{"formula": "GaFe3Li4O8", "sg": "R-3m", "xc": "r2SCAN+U", "avg. spin mag. moment per Fe (own + induced) [μ_B]": 5}